CuRu2O6 (#71)
functional: r2SCAN+U
net magnetic moment: 0.0 μB per atom

Li3CuGa4S8 (#81)
functional: DFT-r2SCAN
volume: 19 Å³ per atom

CdBeTe2 (#33), Sb_Te
functional: r2SCAN+rVV10, against HSE06's band edges
defect's acceptor level, above the valence-band top: 0.67 eV
defect's deepest level, from the nearer band edge: 0.67 eV
peak energy of the acceptor's emission: 1.84 eV
defect's classical barrier to capture: 3.73 eV

Sc15VRu8OsPt7 (#8), (201)-oriented surface
functional: DFT-r2SCAN
surface energy: 2.0 J/m²

LiNiAu6 (#225), (111)-oriented surface
functional: DFT-r2SCAN
remark: on the NiAu3 side of (111), next to Au and Ni
barrier to splitting adsorbed H2 in r2SCAN: 0.32 eV
transition-state energy for splitting H2 in r2SCAN: -0.12 eV
energy of H2's fragments side by side in r2SCAN: -0.32 eV

YScN2 (#166)
functional: r2SCAN+rVV10
volume: 13 Å³ per atom

GeTa2O6 (#2)
functional: DFT-r2SCAN
net magnetic moment: 0.0 μB per atom

MgPdTeO6 (P321)
functional: DD-RSH-CAM with spin-orbit coupling
theoretical band gap: 2.8 eV

thallic arsenate (TlAsO4) (#141)
functional: r2SCAN+rVV10
density: 7.31 g/cm³
cohesive energy: 3.90 eV/atom

monoclinic double perovskite strontium yttrium niobate, (010)-oriented surface
functional: DFT-r2SCAN
surface energy: 1.2 J/m²

Ba24Sb7(BO3)8F (Cm)
functional: HSEsol
net magnetic moment: 0.0 μB per atom

cadmium metatitanate (CdTiO3) (#161), H_i
functional: the study of a defect (r2SCAN, against HSE06's band edges)
defect's formation energy in mid-gap, under the growth that favours it: 0.43 eV

BiAsO3 (#13), (101)-oriented surface
functional: DFT-r2SCAN
ionization potential: 5.8 eV

MgAu2P2S6 (#12)
functional: r2SCANh
theoretical band gap: 2.8 eV

CuZnGaSi3S3 (#12)
functional: r2SCAN+rVV10
density: 3.62 g/cm³
energy above competing phases: 44 meV/atom
cohesive energy: 4.10 eV/atom

HgZr4N3 (P63/mmc)
functional: DFT-r2SCAN
density: 8.63 g/cm³
energy above competing phases: 13 meV/atom
cohesive energy: 6.23 eV/atom
states at Fermi level: 0.39 per eV per atom